1. ordered Hg0.8Zn0.2S (space group R3m), -2.4% biaxial strain in the (10-10) plane: PBE+D3 ΔE vs. the undeformed cell 5.656 meV atom⁻¹, mean in-plane stress σ_∥ (positive = tensile) -1.495 GPa
2. V5B2Si (space group I4/mcm), +2% uniaxial strain along [001], other dimensions held: r²SCAN (remark: doubtful) ΔE vs. the undeformed cell 5.711 meV atom⁻¹
3. 27R-SiC (space group R3m), -2.4% uniaxial strain along [1-100]: EDIP (force field) ΔE vs. the undeformed cell 7.348 meV atom⁻¹, uniaxial normal stress (compression negative) -9.442 GPa
4. InP, +2% biaxial strain in the (001) plane: rev-vdW-DF2 ΔE vs. the undeformed cell 5.119 meV atom⁻¹, mean in-plane stress σ_∥ (positive = tensile) 1.554 GPa